crystal; case; method; remark; result
clean (110) surface of tantalum; "Si atom (in C3H9Si; bonded to 3 C, and to 3 Ta of the surface) of the adsorbed product of the step SiHMe3 → SiMe3* + H*, adsorbed at an areal density of 0.81/nm²"; PBEsol ΔSCF on r2SCAN+rVV10 geometries; "not checked against measurements; the product may have lower forms"; core-level Si 2p3/2 binding-energy shift (relative to Si bonded to H and 3 C in gaseous SiHMe3, after adding the adsorbate-free surface's work function) -1.23 eV
hydroxylated monoclinic HfO2(-111), with 2.3 terminal OH and 2.3 bridging OH per nm²; Si atom (bonded to 2 F, and to O and Hf of the surface) of intact adsorbed SiF2, coverage 0.76 per nm²; HSE06 ΔSCF on r2SCAN+rVV10 geometries; not checked against measurements; XPS chemical shift of Si 2p3/2 vs. Si bonded to 2 F in SiF₂(g) -3.09 eV